Crystal; System; Method; Remark; Result
GaN(0001) with 75% OH and 25% H2O on the top-layer Ga sites; "N atom (in C6H8N, which has no bond to the surface; bonded to 3 H and C; donating 3 H bonds to O) of reacted aniline (turned into C6H8N (with H from the slab, with no bond to the surface)), coverage 0.95 per nm²"; r2SCAN+rVV10; "the slab has an unscreened polarization field; the surface is metastable, as it has a lower form; other products may be lower"; "shortest bond length N-H 1.02 Å; longest bond length N-H 1.10 Å; bond length N-C 1.44 Å; shortest hydrogen-bond length from H to its acceptor (donated to O) 1.44 Å; height above the adsorbate-free surface's top heavy atom 1.6 Å"
bare zinc-blende ZnS(110); "N atom (bonded to 2 H and C, and to Zn of the surface; donating an H bond to S) of intact adsorbed aniline, coverage 0.82 per nm²"; r2SCAN+rVV10; -; "shortest bond length N-H 1.01 Å; longest bond length N-H 1.02 Å; bond length N-C 1.43 Å; bond length N-Zn (to the surface) 2.17 Å; hydrogen-bond length from H to its acceptor (donated to S) 2.51 Å; height above the adsorbate-free surface's top heavy atom 1.4 Å"